compound	space group	method	hole effective mass along the a axis [mₑ]	hole effective mass along [001] [mₑ]	hole effective mass along [010] [mₑ]
monoclinic YSbSe3	P21/m, No. 11	r²SCAN+rVV10	0.46	0.75	1.2